Computed values

DFT-PBEsol predicts that In₃Pd₂CuY₃ (P6̄, no. 174) has a formation energy from the elements of -0.7 eV per atom.
DFT-r2SCAN gives ZnSr₂Mg (P4/mmm, no. 123) a formation energy from the elements of -0.1 eV per atom.
r²SCAN+SOC gives NbTiC (Cm, no. 8) a formation energy from the elements of -0.7 eV per atom.
HSE06+D3(BJ) predicts that TiPtSSe3 (Pm) has a formation energy from the elements of -0.9 eV per atom.